First-principles data

When Ca4Al3GaAs4O4 (Cm, No. 8) is calculated with r²SCAN+D3(BJ) (remark: doubtful: it includes the strain energy of another functional's geometry), the energy of mixing from CaAlAsO and CaGaAsO in the P63mc structure is 0.813 meV/atom. When Ca2AlGaAs2O2 (Cm) is calculated with DFT (LDA) (remark: doubtful: it includes the strain energy of another functional's geometry), the energy of mixing from CaAlAsO and CaGaAsO in the P63mc structure is 0.876 meV/atom.